| crystal | system | functional | remark | quadrupole coupling C_Q of ¹⁷O [MHz] |
|---|---|---|---|---|
| a-InGaZnO$_4$ cooled at a rate of 270 × 10¹² K/s | O atom (bonded to 1 In, 1 Ga and 2 Zn; 3.66 Å from the defect) at an O vacancy (charge 0; the missing O was bonded to 1 In and 2 Zn; nearest metals Zn at 1.4 Å, In at 1.7 Å, Zn at 1.8 Å, In at 3.2 Å and Zn at 3.5 Å) | LAK on r2SCAN geometries | such values missed their lab check; a learned potential made the glass; the structure isn't a minimum in HSE06 | -2.79 |